First-principles data

* monoclinic HfO$_2$, substitutional strontium on the hafnium site neighboring substitutional carbon on the oxygen site, charge -1, spin 1/2, on the O site with 3 Hf at a mean 2.08 Å, about C1 symmetry, nucleus: Hf with 7 O at 2.05 to 2.21 Å, 3.04 Å from the atom with the most spin: r²SCAN on HSE06 geometries (remark: the isotropic part lacks core polarization) isotropic ¹⁷⁷Hf hyperfine coupling a 8.21 MHz, axial ¹⁷⁷Hf hyperfine coupling b (A∥ = a + 2b) 0.85 MHz